Q: What does PBEsol give for LuBiO<sub>3</sub> (space group R-3)?
A: The volume is 15 Å³/atom.

Task: estimate the PET-MAD-S 1.6 (machine-learned potential) result for Ti2WGe2Si4 (space group C222).
Answer: volume 14 Å³/atom